DFT results

r2SCAN+rVV10 predicts that ordered Cs₀.₅K₁.₅S in P4̄m2, tetragonal has a hull distance of 49 meV per atom, a cohesive energy per atom of 2.85 eV per atom and a D_calc of 2.41 g/cm3.
r2SCAN+U predicts that IrFe₃Sr₄O₁₂ in P4/m, tetragonal has a hull distance of 0.0 meV per atom, a D_calc of 6.26 g/cm3 and a DFT+SOC formation energy of -2.218 eV per atom.